When a Pca2_1 ZrO₂ (101) slab in vacuum (12 cation layers) (polar axis c, with 1 × (F⁻ added on the positive face and O replaced by F on the negative face) per 37 Å² cell) is calculated with LDA on r²SCAN+rVV10 geometries (remark: not checked against measurements; rough, as the bare film leaves this phase), the energy change from the bare film (per pair of charges put on the faces, taking up HF and giving off H2O, negative if favorable) is -3.671 eV.
When a Pca2_1 Hf₀.₅Zr₀.₅O₂ (001) slab in vacuum (12 cation layers) (polar axis c, Hf and Zr in alternate planes, 1×2 cell, with 1 × (O²⁻ added on the positive face and O²⁻ taken off on the negative face) per 53 Å² cell) is calculated with PBEsol on r²SCAN+rVV10 geometries (remark: not checked against measurements; rough, as the bare film leaves this phase), the energy change from the bare film (per pair of charges put on the faces, negative if favorable) is 1.150 eV.
When a t-HfO₂ (100) slab in vacuum (P42/nmc, 8 cation layers) (indexed on a 3.6 × 3.6 × 5.2 Å cell, with 3 NH3 taken up on each face per 37 Å² cell) is calculated with one-shot HSE06 on r²SCAN+rVV10 orbitals and geometries (remark: not checked against measurements; rough, as the bare film leaves this phase), the energy change from the bare film (per NH3 taken up, negative if favorable) is -0.639 eV.